DFT results

crystal	symmetry	theory	spin Hall conductivity (r2SCAN) [ħ/e S/cm]	r2SCAN spin Hall conductivity with spin polarization parallel to the spin current [ħ/e S/cm]
Ta$_{2}$PtSe$_{2}$	I4/mmm, tetragonal	r2SCAN, intrinsic part, bands filled at 300 K	-128	38
AgTe$_{5}$	Cmcm, orthorhombic	r2SCAN, intrinsic part, bands filled at 300 K	-251	347